Computed values

- Ga2Zn2YLa (P3m1): r²SCAN (remark: metallic, and in good metals electrons carry most of the heat) bulk over shear modulus 1.36, longitudinal sound speed 4.77 km/s, transverse sound speed 2.91 km/s, mean sound speed 3.21 km/s, Debye temperature 344 K, minimum lattice thermal conductivity 0.76 W/(m K)
- Zn2Ni2La3 (C2/m): r²SCAN (remark: metallic, and in good metals electrons carry most of the heat) bulk over shear modulus 4.72, longitudinal sound speed 3.18 km/s, transverse sound speed 1.29 km/s, mean sound speed 1.46 km/s, Debye temperature 152 K, minimum lattice thermal conductivity 0.39 W/(m K)
- AgCuSr2P2 (P-6m2): r²SCAN bulk over shear modulus 1.52, longitudinal sound speed 4.93 km/s, transverse sound speed 2.92 km/s, mean sound speed 3.23 km/s, Debye temperature 343 K, minimum lattice thermal conductivity 0.76 W/(m K)
- TaCuSr2O6 (C2/m): r²SCAN bulk over shear modulus 2.16, longitudinal sound speed 5.31 km/s, transverse sound speed 2.84 km/s, mean sound speed 3.17 km/s, Debye temperature 404 K, minimum lattice thermal conductivity 1.1 W/(m K)
- CrTi3B4 (Pmmm): r²SCAN (remark: metallic, and in good metals electrons carry most of the heat) bulk over shear modulus 1.06, longitudinal sound speed 9.92 km/s, transverse sound speed 6.41 km/s, mean sound speed 7.03 km/s, Debye temperature 971 K, minimum lattice thermal conductivity 2.7 W/(m K)
- BaLi2P4 (Fddd): r²SCAN bulk over shear modulus 2.15, longitudinal sound speed 4.80 km/s, transverse sound speed 2.57 km/s, mean sound speed 2.87 km/s, Debye temperature 313 K, minimum lattice thermal conductivity 0.74 W/(m K)
- Sr2PtAl (R3m): r2SCAN+rVV10 (remark: metallic, and in good metals electrons carry most of the heat) bulk over shear modulus 4.14, longitudinal sound speed 2.76 km/s, transverse sound speed 1.18 km/s, mean sound speed 1.34 km/s, Debye temperature 123 K, minimum lattice thermal conductivity 0.27 W/(m K)
- AlFe8Ta2Ti (P3m1): r²SCAN (remark: metallic, and in good metals electrons carry most of the heat) bulk over shear modulus 1.74, longitudinal sound speed 5.57 km/s, transverse sound speed 3.18 km/s, mean sound speed 3.53 km/s, Debye temperature 446 K, minimum lattice thermal conductivity 1.2 W/(m K)
- BiAuNa2 (Cmcm): r2SCAN+rVV10 bulk over shear modulus 1.98, longitudinal sound speed 2.56 km/s, transverse sound speed 1.41 km/s, mean sound speed 1.57 km/s, Debye temperature 158 K, minimum lattice thermal conductivity 0.34 W/(m K)
- beta-CoSO4: r2SCAN+U bulk over shear modulus 1.88, longitudinal sound speed 6.19 km/s, transverse sound speed 3.45 km/s, mean sound speed 3.84 km/s, Debye temperature 508 K, minimum lattice thermal conductivity 1.4 W/(m K)
- EuKSiS4 (P21): r²SCAN bulk over shear modulus 1.68, longitudinal sound speed 3.59 km/s, transverse sound speed 2.07 km/s, mean sound speed 2.30 km/s, Debye temperature 231 K, minimum lattice thermal conductivity 0.49 W/(m K)
- CoMoP (Pnma): r²SCAN (remark: metallic, and in good metals electrons carry most of the heat) bulk over shear modulus 2.02, longitudinal sound speed 7.15 km/s, transverse sound speed 3.90 km/s, mean sound speed 4.35 km/s, Debye temperature 567 K, minimum lattice thermal conductivity 1.6 W/(m K)
- VO2F (P1): r²SCAN bulk over shear modulus 0.86, longitudinal sound speed 4.60 km/s, transverse sound speed 3.10 km/s, mean sound speed 3.38 km/s, Debye temperature 435 K, minimum lattice thermal conductivity 1.1 W/(m K)
- Zr2AuS4 (Fd-3m): r²SCAN (remark: metallic, and in good metals electrons carry most of the heat) bulk over shear modulus 4.49, longitudinal sound speed 4.63 km/s, transverse sound speed 1.92 km/s, mean sound speed 2.17 km/s, Debye temperature 232 K, minimum lattice thermal conductivity 0.61 W/(m K)
- BeGeAsP (Cc): r²SCAN bulk over shear modulus 1.30, longitudinal sound speed 6.36 km/s, transverse sound speed 3.92 km/s, mean sound speed 4.33 km/s, Debye temperature 486 K, minimum lattice thermal conductivity 1.1 W/(m K)
- FeTiAs (P4/nmm): r²SCAN (remark: metallic, and in good metals electrons carry most of the heat) bulk over shear modulus 2.16, longitudinal sound speed 5.91 km/s, transverse sound speed 3.16 km/s, mean sound speed 3.53 km/s, Debye temperature 433 K, minimum lattice thermal conductivity 1.2 W/(m K)
- Pd2Ni2Zr2HfAs4 (Pm): r²SCAN (remark: metallic, and in good metals electrons carry most of the heat) bulk over shear modulus 2.23, longitudinal sound speed 5.03 km/s, transverse sound speed 2.67 km/s, mean sound speed 2.98 km/s, Debye temperature 344 K, minimum lattice thermal conductivity 0.87 W/(m K)
- Cr2CaO6 (C2/m): r2SCAN+U bulk over shear modulus 1.30, longitudinal sound speed 4.97 km/s, transverse sound speed 3.07 km/s, mean sound speed 3.38 km/s, Debye temperature 416 K, minimum lattice thermal conductivity 1.1 W/(m K)
- TiAl2MnO6 (R3): r2SCAN+U bulk over shear modulus 2.03, longitudinal sound speed 8.95 km/s, transverse sound speed 4.88 km/s, mean sound speed 5.45 km/s, Debye temperature 765 K, minimum lattice thermal conductivity 2.3 W/(m K)
- PtRhNi (Cm): r²SCAN (remark: metallic, and in good metals electrons carry most of the heat) bulk over shear modulus 2.19, longitudinal sound speed 5.09 km/s, transverse sound speed 2.71 km/s, mean sound speed 3.03 km/s, Debye temperature 379 K, minimum lattice thermal conductivity 1.0 W/(m K)
- Mg2CdBr6·12H2O (R-3): r2SCAN+rVV10 bulk over shear modulus 3.18, longitudinal sound speed 2.74 km/s, transverse sound speed 1.29 km/s, mean sound speed 1.45 km/s, Debye temperature 189 K, minimum lattice thermal conductivity 0.57 W/(m K)
- YScCu2Sn2 (P3m1): r²SCAN (remark: metallic, and in good metals electrons carry most of the heat) bulk over shear modulus 1.48, longitudinal sound speed 4.96 km/s, transverse sound speed 2.96 km/s, mean sound speed 3.27 km/s, Debye temperature 357 K, minimum lattice thermal conductivity 0.81 W/(m K)
- Rh6TaSc (Fm-3m): r²SCAN (remark: metallic, and in good metals electrons carry most of the heat) bulk over shear modulus 1.85, longitudinal sound speed 5.94 km/s, transverse sound speed 3.33 km/s, mean sound speed 3.71 km/s, Debye temperature 452 K, minimum lattice thermal conductivity 1.2 W/(m K)
- CdPtF6 (R-3): r²SCAN bulk over shear modulus 2.02, longitudinal sound speed 2.93 km/s, transverse sound speed 1.60 km/s, mean sound speed 1.78 km/s, Debye temperature 221 K, minimum lattice thermal conductivity 0.59 W/(m K)